Computed values

At the HSE06 on r2SCAN geometries level, an O atom (bonded to 2 In and 1 Zn at 1.87 to 2.05 Å) in non-crystalline InGaZnO4 (non-defective cell, melt-quench realization 5) (remark: such values missed their lab check; a learned potential made the glass) shows a C_Q(¹⁷O) of 5.15 MHz.